compound; space group; case; method; remark; result; measured
MgTiO3; R3m, rhombohedral; -; PBEsol+U; -; CBM effective mass 0.43 m_0; -
AgRu; Pmmn, orthorhombic; -; DFT (PBE); doubtful: it includes the strain energy of another functional's geometry; energy relative to the P-6m2 ordering -98.56 meV atom⁻¹; -
BaTiO3; I4/m; -2% biaxial strain in the (001) plane; AM05; doubtful; CBM effective mass 2.36 m_0; unstrained BaTiO3 (P4mm): electron mass = 6.5 m_e
TaTiNb2Cu4; P4mm; at 4 GPa; SevenNet-l3i5 (machine-learned potential); -; cell volume per atom 14.7 Å³ per atom; -
Cd3MgSe3Te; P3m1, trigonal; uniaxial strain ∥ [11-20]: +1.5%; GLLB-SC; -; CBM effective mass 0.13 m_0; -
Ba2BiTaO6; Fm-3m, cubic; lattice parameters set to Pb2BiTaO6 values; DFT-LDA; -; CBM effective mass 0.80 m_0; -
PbSi5C6; P3m1, trigonal; ε_biax = -0.8% in the (10-10) plane; PET-MAD-S 1.6 (machine-learned potential); -; cell volume per atom 11.5 Å³ per atom; -
CsMoF3; Pm-3m, cubic; -; CHGNet 0.3.0 (machine-learned potential); -; cell volume per atom 19.7 Å³ per atom; -
Ti2AgCu; P4mm; +0.75% biaxial strain in the (001) plane; DFT (PBE); -; "DOS(EF) 0.622 states/eV per atom; average Fermi velocity 3.651 10⁵ m/s; strain energy 0.773 meV atom⁻¹; direction-averaged in-plane stress σip (positive for tension) 0.963 GPa"; -
MoSnS2Te2; Imm2, orthorhombic; -; LAK; -; calculated VBM–CBM gap 0.00 eV; -
TlBr; Pm-3m, cubic; lattice parameters set to TlCl values; DFT (PBEsol); -; calculated VBM–CBM gap 1.19 eV; unstrained TlBr (CsCl type, Pm-3m): band gap = 2.7 eV (approximate)
Sr2RhO4; I4/mmm, tetragonal; -; DFT (PBE); -; "average DOS within approximately ±0.2 eV of the Fermi level 0.438 states/eV per atom; DOS spin polarization near EF -39.10 %; maximum site-projected spin moment 0.637 μB"; -